{"compound": "Cu(cyclo[CH2CH2CHCHCH2CHCHCH]) adsorbed on Al/Cu-terminated η2-CuAl(001) (axes b < c < a)", "method": "rev-vdW-DF2", "shortest bond from adsorbate Cu to surface Al [Å]": 2.41, "shortest bond from adsorbate Cu to surface Cu [Å]": 2.44, "shortest bond from adsorbate C to surface Al [Å]": 2.13, "Cu-C bond length within the adsorbate [Å]": 2.13, "longest C-C bond length within the adsorbate [Å]": 1.54}